[PBEsol] (100) Ag4Mg2Sr surface (I4/mmm, tetragonal), t_film = 10.7 Å: work function = 4.0 eV